First-principles data

formula	theory	remark	log10 of the impurity diffusion coefficient in cm² s⁻¹
solute Sb in host Cu (T = 200 °C)	PBEsol barriers and modes in the five-frequency model	-	-20.34
Tl-doped Cu (dilute limit, −0.5 GPa, 300 °C)	PBEsol barriers and modes in the five-frequency model	positive pressure is hydrostatic tension	-17.88
Sb-doped Ag (dilute limit, +1 GPa, 192 °C)	PBEsol barriers and modes in the five-frequency model	positive pressure is hydrostatic tension	-18.01
Ge-doped Cu (dilute limit, +0.4 GPa, 520 °C)	PBEsol barriers and modes in the five-frequency model	positive pressure is hydrostatic tension	-13.79